Within r2SCAN, an O atom (bonded to 5 Zn; 3.95 Å from the defect) at interstitial H (charge +1; as a hydroxyl; nearest metals Zn at 2.3 Å, Ga at 2.4 Å, Zn at 2.8 Å, In at 3.0 Å and Ga at 3.1 Å) in InGaZnO$_{4}$ with an amorphous structure (remark: not checked against measurements; a learned potential made the glass; the structure isn't a minimum in HSE06; includes a lasting rearrangement of the glass; without the cell's charged background, about 0.2 eV higher per unit of positive charge; with the core hole its sign may differ) is found to have an initial-state O 1s binding-energy shift (relative to its element's mean in the defect-free film) of 0.29 eV and an initial-state O 1s binding-energy shift (relative to the same atom without the defect) of 0.04 eV. A substitutional carbon impurity at the silicon site complexed with a substitutional phosphorus impurity at the silicon site (C$_\text{Si}$–P$_\text{Si}$) in quartz (silicon dioxide) in P3$_{2}$21 (charge 0, spin 1/2, about C1 symmetry, nucleus: Si with 4 O at 1.61 to 1.62 Å, 2.89 Å from the atom with the most spin) was studied in HSE06 (remark: this charge is never the stable one; the isotropic part lacks core polarization), where its principal ²⁹Si hyperfine value (smallest in size) equals -7.13 MHz, its principal ²⁹Si hyperfine value (middle in size) equals -7.90 MHz and its principal ²⁹Si hyperfine value (largest in size) equals -13.0 MHz.